NiCo5Se8 [F-43m] was studied in r²SCAN, where its magnetic moment equals 0.07 μB per atom.
Ca2CuZn4Si3 [P-4m2] was studied in r²SCAN, where its average Bader volume of Ca equals 13.6 Å^3, its average Bader volume of Cu equals 16.4 Å^3, its average Bader volume of Zn equals 16.1 Å^3 and its average Bader volume of Si equals 22.0 Å^3.
YMn3Ni2 [Cmmm] was studied in r²SCAN, where its reflectance at 450 nm equals 51 %, its reflectance at 550 nm equals 54 %, its reflectance at 633 nm equals 56 % and its reflectance at 650 nm equals 56 %.
Within r²SCAN, YPt3Ga3 [R-3] is found to have a closest Pt–Ga contact distance of 2.53 angstrom and a closest Y–Pt contact distance of 2.89 angstrom.